Calculated properties

According to DFT-r2SCAN, Th3P4-type La3Se4 has a D_calc of 6.45 g cm⁻³, a ΔE vs. competing phases of 18 meV per atom, an E_coh per atom of 5.43 eV atom⁻¹ and an electronic density of states at the Fermi level N(EF) of 0.97 per eV per atom.
Experimentally, AgSbS2 (miargyrite, C2/c) has a density of 5.25 g/cm³ (specific gravity of mineral). According to DFT-r2SCAN, silver antimony sulfide (C2/c) has a D_calc of 5.45 g cm⁻³, a ΔE vs. competing phases of 36 meV per atom and an E_coh per atom of 3.06 eV atom⁻¹.
At the r²SCAN+rVV10 level, Ca5P8 (C2/m) shows a D_calc of 2.57 g cm⁻³, a ΔE vs. competing phases of -41 meV per atom and an E_coh per atom of 4.12 eV atom⁻¹.
At the DFT-r2SCAN level, Na2Au (I4/mcm) shows a D_calc of 5.40 g cm⁻³, a ΔE vs. competing phases of -13 meV per atom, an E_coh per atom of 2.14 eV atom⁻¹ and an electronic density of states at the Fermi level N(EF) of 0.29 per eV per atom.
At the DFT-r2SCAN level, KGaSnO4 (Pna21) shows a D_calc of 4.14 g cm⁻³, a ΔE vs. competing phases of 127 meV per atom and an E_coh per atom of 4.46 eV atom⁻¹.
At the DFT-r2SCAN level, Ca2HgBiAs (Cmc21) shows a D_calc of 6.63 g cm⁻³, a ΔE vs. competing phases of 8 meV per atom, an E_coh per atom of 2.84 eV atom⁻¹ and an electronic density of states at the Fermi level N(EF) of 0.00 per eV per atom.
According to DFT-r2SCAN, Mn3Fe6Al3C2 (P4/mmm) has a D_calc of 6.18 g cm⁻³, a ΔE vs. competing phases of 104 meV per atom, an E_coh per atom of 4.62 eV atom⁻¹ and an electronic density of states at the Fermi level N(EF) of 0.69 per eV per atom.
At the r²SCAN+rVV10 level, Rb2Hg2PdBr8 (C2/m) shows a D_calc of 5.41 g cm⁻³, a ΔE vs. competing phases of -14 meV per atom and an E_coh per atom of 2.49 eV atom⁻¹.
According to DFT-r2SCAN, RePt (P4/mmm) has a D_calc of 21.40 g cm⁻³, an E_coh per atom of 6.58 eV atom⁻¹ and an electronic density of states at the Fermi level N(EF) of 0.987 per eV per atom.
At the optB86b-vdW level, Rb4Br (P-3m1) shows a D_calc of 2.08 g cm⁻³, a ΔE vs. competing phases of 47 meV per atom and an electronic density of states at the Fermi level N(EF) of 0.60 per eV per atom.
When SrHCl (P4/nmm) is measured, the density is 3.52 g/cm³ (PbFCl type). According to DFT-r2SCAN, strontium hydride chloride (P4/nmm) has a D_calc of 3.51 g cm⁻³, a ΔE vs. competing phases of -49 meV per atom and an E_coh per atom of 3.63 eV atom⁻¹.
At the DFT-r2SCAN level, AgZnAlO3 (R3m) shows a D_calc of 6.08 g cm⁻³, a ΔE vs. competing phases of 60 meV per atom and an E_coh per atom of 4.68 eV atom⁻¹.
According to DFT-r2SCAN, DyRhBi (P-62m) has a D_calc of 11.88 g cm⁻³, a ΔE vs. competing phases of -25 meV per atom and an electronic density of states at the Fermi level N(EF) of 0.49 per eV per atom.
At the DFT-r2SCAN level, MgIr3Si7 (R-3c) shows a D_calc of 8.14 g cm⁻³, a ΔE vs. competing phases of 1 meV per atom, an E_coh per atom of 5.60 eV atom⁻¹ and an electronic density of states at the Fermi level N(EF) of 0.26 per eV per atom.
At the r²SCAN+rVV10 level, B2AsS (P-3m1) shows a D_calc of 3.85 g cm⁻³, a ΔE vs. competing phases of 148 meV per atom and an E_coh per atom of 4.84 eV atom⁻¹.
In experiments on RhAsTe (pyrite-type derivative), the density is 8.66 g/cm³ (298 K, X-ray density). According to DFT-r2SCAN, RhAsTe (P213) has a D_calc of 8.50 g cm⁻³, a ΔE vs. competing phases of 8 meV per atom and an E_coh per atom of 4.08 eV atom⁻¹.
According to r²SCAN+rVV10, Au2Tl2Br (I4/mmm) has a D_calc of 11.05 g cm⁻³, a ΔE vs. competing phases of 99 meV per atom, an E_coh per atom of 3.06 eV atom⁻¹ and an electronic density of states at the Fermi level N(EF) of 0.13 per eV per atom.
According to DFT-r2SCAN, ScSiB (P-6m2) has a D_calc of 3.57 g cm⁻³, a ΔE vs. competing phases of 39 meV per atom, an E_coh per atom of 5.66 eV atom⁻¹ and an electronic density of states at the Fermi level N(EF) of 0.15 per eV per atom.
At the DFT-r2SCAN level, Ba5SrPtHg2 (I4mm) shows a D_calc of 5.72 g cm⁻³, a ΔE vs. competing phases of 20 meV per atom, an E_coh per atom of 2.58 eV atom⁻¹ and an electronic density of states at the Fermi level N(EF) of 0.64 per eV per atom.
At the r²SCAN+rVV10 level, Rb2YInF6 (Fm-3m) shows a D_calc of 3.91 g cm⁻³, a ΔE vs. competing phases of 164 meV per atom and an E_coh per atom of 4.66 eV atom⁻¹.
At the r²SCAN+rVV10 level, lanthanum monohydride (P42/mmc) shows a D_calc of 5.47 g cm⁻³, a ΔE vs. competing phases of 21 meV per atom, an E_coh per atom of 3.83 eV atom⁻¹ and an electronic density of states at the Fermi level N(EF) of 0.60 per eV per atom.
As measured, HfGeTe4 (Cmc21) has a density of 7.35 g/cm³ (orthorhombic, 113 K, X-ray density). According to r²SCAN+rVV10, HfGeTe4 (Cmc21) has a D_calc of 7.10 g cm⁻³, a ΔE vs. competing phases of -14 meV per atom and an E_coh per atom of 3.99 eV atom⁻¹.
When SrWO4 (scheelite, I41/a) is measured, the density is 6.35 g/cm³ (calculated from X-ray cell). According to DFT-r2SCAN, strontium tungstate (P6222) has a D_calc of 4.55 g cm⁻³ and an E_coh per atom of 6.30 eV atom⁻¹.
At the DFT-r2SCAN level, PaB2 (P6/mmm) shows a D_calc of 11.69 g cm⁻³, a ΔE vs. competing phases of -127 meV per atom, an E_coh per atom of 6.90 eV atom⁻¹ and an electronic density of states at the Fermi level N(EF) of 0.47 per eV per atom.
According to DFT-r2SCAN, Cs2Li3MgAs2 (P3m1) has a D_calc of 3.03 g cm⁻³, a ΔE vs. competing phases of 47 meV per atom and an electronic density of states at the Fermi level N(EF) of 0.23 per eV per atom.
At the r²SCAN+D4 level, WS4 (C2) shows a D_calc of 4.95 g cm⁻³ and a ΔE vs. competing phases of 41 meV per atom.
At the DFT-r2SCAN level, LuAlF6 (P21/c) shows a D_calc of 4.56 g cm⁻³, a ΔE vs. competing phases of 29 meV per atom and an E_coh per atom of 5.75 eV atom⁻¹.
At the DFT-r2SCAN level, CaAuGa (Pnma) shows a D_calc of 8.01 g cm⁻³, a ΔE vs. competing phases of 7 meV per atom, an E_coh per atom of 3.55 eV atom⁻¹ and an electronic density of states at the Fermi level N(EF) of 0.41 per eV per atom.
In experiments on NaSCN (Pnma), the density is 1.7 g/cm³. According to DFT-r2SCAN, sodium thiocyanate (Pmn21) has a D_calc of 1.83 g cm⁻³, a ΔE vs. competing phases of 72 meV per atom and an E_coh per atom of 4.54 eV atom⁻¹.
At the r²SCAN+rVV10 level, Cs3BaSbTe (P-6m2) shows a D_calc of 4.94 g cm⁻³, a ΔE vs. competing phases of 40 meV per atom and an E_coh per atom of 2.74 eV atom⁻¹.
At the r²SCAN+rVV10 level, MoO2Br2 (Cc) shows a D_calc of 4.27 g cm⁻³, a ΔE vs. competing phases of -33 meV per atom and an E_coh per atom of 4.35 eV atom⁻¹.
According to DFT-PBEsol, BaPdAl (P213) has a D_calc of 5.60 g cm⁻³ and an electronic density of states at the Fermi level N(EF) of 0.76 per eV per atom.